## RbCdBi (P4/nmm, no. 129)
r²SCAN+rVV10 results
shear modulus: 10 GPa
Young's modulus: 26 GPa

## BiTh2N2 (I4/mmm, no. 139)
r²SCAN results
shear modulus: 38 GPa
Young's modulus: 96 GPa

## TmAuAl2 (Cmcm)
r²SCAN results
shear modulus: 65 GPa
Young's modulus: 162 GPa

## Y2C (R-3m, no. 166)
LDA results
shear modulus: 27 GPa
Young's modulus: 70 GPa

## HoCoGa3Ge (I4mm)
r²SCAN+rVV10 results
shear modulus: 59 GPa
Young's modulus: 149 GPa

## Zn4In2O7 (P63/mmc, no. 194)
r²SCAN results
shear modulus: 48 GPa
Young's modulus: 130 GPa

## Ti3ZnN (Cmcm, no. 63)
r²SCAN results
shear modulus: 106 GPa
Young's modulus: 260 GPa

## MnCo5Ga6 (Immm, no. 71)
r²SCAN results
shear modulus: 69 GPa
Young's modulus: 182 GPa

## Ba3Zn2Ga (C2/c, no. 15)
GGA-PBEsol results
shear modulus: 13 GPa
Young's modulus: 33 GPa

## Ca3V2O8 (R-3m, no. 166)
r²SCAN results
shear modulus: 43 GPa
Young's modulus: 112 GPa

## KAgIn (Cmcm)
r²SCAN results
shear modulus: 13 GPa
Young's modulus: 35 GPa

## PrMg6Si2 (P4/mmm, no. 123)
r²SCAN results
shear modulus: 35 GPa
Young's modulus: 87 GPa